At the GGA-PBEsol level, Pb4Sn3S6Se (Cm) (at 1 GPa) shows a maximum first-shell bond length around tin of 2.967 Å and a volume change of -1.729 %. According to r²SCAN+rVV10, CdSnO₂ (Pmn2₁) (+1.5% [010] uniaxial strain) has a maximum first-shell bond length around tin of 2.167 Å and an average transverse strain of -0.202 %. According to r²SCAN, Au6InSn (Cmmm) has a maximum first-shell bond length around tin of 2.990 Å. According to r²SCAN, Cu₅Au₅Sn₂ (P2) (pressure: 2.5 GPa) has a maximum first-shell bond length around tin of 2.949 Å and a volume change of -1.806 %. At the r²SCAN level, Ti3Sn (Cmcm) (at 4 GPa) shows a maximum first-shell bond length around tin of 3.023 Å and a volume change of -2.968 %. At the r²SCAN level, NiAuSn₈ (C222) shows a maximum first-shell bond length around tin of 3.256 Å. At the HSE06 level, ordered Sn₀.₅Ge₀.₅Se₀.₁₂₅S₀.₁₂₅Te₀.₇₅ (Pm) (ε_biax = +2% in the (001) plane) shows a maximum first-shell bond length around tin of 3.333 Å and a perpendicular strain ε⊥ along the (001) normal of -4.663 %. At the r²SCAN level, ordered Si₀.₅Ge₀.₃₇₅Sn₀.₁₂₅ (Pmm2) (ε_biax = +1.5% in the (010) plane) shows a maximum first-shell bond length around tin of 2.583 Å and a perpendicular strain ε⊥ along the (010) normal of -0.606 %. According to HSE06+D3, HfSnS₄ (C2/m) (ε_biax = -1.5% in the (100) plane) has a maximum first-shell bond length around tin of 2.585 Å and a perpendicular strain ε⊥ along the (100) normal of 0.808 %. According to r²SCAN, SrSn₃Ti₄O₁₂ (Amm2) (-1.5% [010] uniaxial strain) has a maximum first-shell bond length around tin of 2.360 Å and an average transverse strain of 0.828 %. According to r²SCAN+rVV10, ordered SnSe₀.₅Te₀.₅ (Pmn2₁) (+2.4% [100] uniaxial strain) has a maximum first-shell bond length around tin of 2.976 Å and an average transverse strain of -0.936 %. According to r²SCAN, ordered Hf₀.₅Zr₀.₅SnS₄ (C2/m) (ε_biax = +1.2% in the (001) plane) has a maximum first-shell bond length around tin of 2.628 Å and a perpendicular strain ε⊥ along the (001) normal of -0.528 %. At the HSE06 level, PbSnMgTe₃ (Imm2) (ε_biax = +3% in the (100) plane) shows a maximum first-shell bond length around tin of 3.362 Å and a perpendicular strain ε⊥ along the (100) normal of -1.829 %. At the r²SCAN level, NbSn2 (Fddd) (+0.8% biaxial strain in the (001) plane) shows a maximum first-shell bond length around tin of 3.685 Å and a perpendicular strain ε⊥ along the (001) normal of -0.543 %. At the r²SCAN level, Pb₃SnSe₃Te (Amm2) (ε_biax = -2% in the (001) plane) shows a maximum first-shell bond length around tin of 3.141 Å and a perpendicular strain ε⊥ along the (001) normal of 1.458 %. According to HSE06+D3, SnF4 (C2/c) (at 2 GPa) has a maximum first-shell bond length around tin of 2.103 Å and a volume change of -4.691 %. According to r²SCAN, Sn₃PbO₈ (Pm) (ε_biax = +2% in the (001) plane) (remark: doubtful: two programs disagree under PBEsol) has a maximum first-shell bond length around tin of 2.264 Å. At the r²SCAN level, ZrSnS₂Se₂ (Cm) (ε_biax = +1.5% in the (010) plane) shows a maximum first-shell bond length around tin of 2.723 Å and a perpendicular strain ε⊥ along the (010) normal of -0.771 %. At the r²SCAN level, SnPtS2Te2 (Imm2) (-2% uniaxial strain along [010]) shows a maximum first-shell bond length around tin of 2.895 Å and an average transverse strain of 0.496 %. At the HSE06 level, beta-SnS (Cmcm) shows a maximum first-shell bond length around tin of 2.903 Å. At the r²SCAN level, ordered Sn₀.₅Ge₀.₅Pb₂ (Cm) (-3% [010] uniaxial strain) shows a maximum first-shell bond length around tin of 2.925 Å and an average transverse strain of 1.006 %. According to r²SCAN, ordered Sn₂.₅Si₁.₅Pb (Imm2) (ε_biax = -0.5% in the (001) plane) has a maximum first-shell bond length around tin of 2.872 Å. According to r²SCAN, Sn₃GeSi₈ (Cm) (-2.25% [001] uniaxial strain) has a maximum first-shell bond length around tin of 2.719 Å and an average transverse strain of 0.421 %. According to r²SCAN, Hf₄ZrSnN₈ (Amm2) (+2.4% [010] uniaxial strain) has a maximum first-shell bond length around tin of 2.412 Å and an average transverse strain of -0.372 %.